Simulation summary

| crystal | space group | case | theory | mean atomic volume [Å³ per atom] |
|---|---|---|---|---|
| InGeSb2 | R-3m | - | hybrid DFT (HSE06) | 25.9 |
| Cd3ZnS4 | P-43m | at 1.5 GPa | DFT (r2SCAN) | 23.3 |